Within DFT-PBEsol, PtS2 (Pnnm) is found to have a mean density of states in a window of roughly ±0.2 eV centred on EF of 0.443 states/eV per atom.